hexagonal lanthanum oxide, Sc on the La site (Sc(La)), Q = +1, S = 1/2, point group ~Cs / PBEsol on HSE06 geometries / net spin on all the La atoms -0.01 electrons / net spin on all the O atoms 1.02 electrons / net spin on all the Sc atoms -0.01 electrons